DFT results

Nb6PtAu (space group Pm-3), -2.4% biaxial strain in the (001) plane
functional: r²SCAN
atomic volume: 16.9 Å^3/atom

Au10SnBi (space group C2), -0.8% uniaxial strain along [100]
functional: MACE-MPA-0 (machine-learned potential)
atomic volume: 19.5 Å^3/atom

SnGe (space group F-43m), at 4 GPa
functional: PBE
atomic volume: 28.0 Å^3/atom

Pb5Cl2Br8 (space group P4/n)
functional: PBE
atomic volume: 32.1 Å^3/atom